HSE12 gives IrRu [Pm-3m, No. 221] a net magnetic moment μ of 1.99 μB per atom.